First-principles data

- BaSrCoVO6 in F-43m: SG4 mean atomic volume 11 Å³ per atom